Q: What does LC-ωPBE-D3(BJ)/SMD//B3LYP-D4 give for the aqueous cleavage of the Si-N bond of Si(NH2)3-NHSiH3 (a cluster model of silicon nitride) by H2O2 (keeping its O-O bond) (3 further explicit waters, etchant at 1 mol/L, associative path) (remark: this method missed its lab check)?
A: The ΔGPC relative to isolated reactants (T = 25 °C) is -40.0 kJ mol⁻¹.